- non-crystalline In–Ga–Zn oxide with [In]:[Ga]:[Zn] = 4:1:1, H atom (of a hydroxyl; nearest O at 0.970 and 2.46 Å; its O has Ga at 1.91 Å (which has 4 O), In at 2.28 Å (5 O), In at 2.61 Å (6 O)) at interstitial H (charge -1; as a hydroxyl; nearest metals Ga at 2.4 Å, In at 2.7 Å, In at 2.7 Å, In at 2.9 Å and In at 3.1 Å): HSE06 on r2SCAN geometries (remark: such values missed their lab check, which had only other elements; a learned potential made the glass; metals trap two of the electrons, and in HSE06 such forms are almost never as stable as charge +1; includes a lasting rearrangement of the glass) quadrupolar coupling C_Q(²H) 0.294 MHz, quadrupolar asymmetry 0.05
- amorphous In-Zn-O with In:Zn = 1:1, H atom (of a hydroxyl; nearest O at 1.002 and 1.71 Å; its O has Zn at 1.90 Å (which has 4 O), Zn at 2.03 Å (4 O), In at 2.35 Å (5 O)) at interstitial H (charge +1; as a hydroxyl; nearest metals Zn at 2.5 Å, Zn at 2.5 Å, In at 2.7 Å, In at 3.0 Å and In at 3.0 Å): HSE06 on r2SCAN geometries (remark: such values missed their lab check, which had only other elements; a learned potential made the glass) quadrupolar coupling C_Q(²H) 0.188 MHz, quadrupolar asymmetry 0.01
- non-crystalline In–Ga–Zn oxide with [In]:[Ga]:[Zn] = 2:3:1, H atom (neighbours Ga at 1.51 Å (which has 3 O); nearest O at 2.34 and 2.48 Å) at an O vacancy holding one H (charge -1; as H on metal; the missing O was bonded to 2 In and 2 Ga; nearest metals In at 1.6 Å, In at 2.1 Å, Ga at 2.2 Å, Ga at 2.3 Å and Zn at 3.4 Å): DFT-r2SCAN (remark: such values missed their lab check, which had only other elements; a learned potential made the glass; metals trap two of the electrons, and in HSE06 such forms are almost never as stable as charge +1) quadrupolar coupling C_Q(²H) 0.088 MHz, quadrupolar asymmetry 0.03